Simulation summary

body-centered tetragonal In(101)/xenotime TbPO4(100) interface
functional: r²SCAN+rVV10
d_min (film–substrate): 2.52 Å
interface dipole Δ: 0.14 eV

cubic LaSn3(111)/trigonal Ag2BaS2(0001) interface
functional: r²SCAN+rVV10
d_min (film–substrate): 2.77 Å
interface dipole Δ: -0.33 eV

trigonal HfTe2(0001)/orthorhombic TlI(010) interface
functional: r²SCAN+rVV10
d_min (film–substrate): 3.68 Å
interface dipole Δ: 0.07 eV

bcc Nb(110)/monoclinic BeP2(11-1) interface
functional: r²SCAN+rVV10
d_min (film–substrate): 2.39 Å
interface dipole Δ: 0.00 eV

Fd-3m YNi2(100) on I4/mcm TlInSe2(110)
functional: r²SCAN+rVV10
d_min (film–substrate): 2.32 Å
interface dipole Δ: -0.88 eV

bcc Mo(100)/tetragonal Ba2ZrO4(001) interface
functional: r²SCAN+rVV10
d_min (film–substrate): 1.97 Å
interface dipole Δ: 3.46 eV

D0a TaNi3(100)/rhombohedral InGaZnO4(11-20) interface
functional: r²SCAN+rVV10
d_min (film–substrate): 1.94 Å
interface dipole Δ: 0.71 eV

delafossite PtCoO2(01-12)/trigonal Te(10-10) interface
functional: r²SCAN+rVV10
d_min (film–substrate): 2.62 Å
interface dipole Δ: 0.49 eV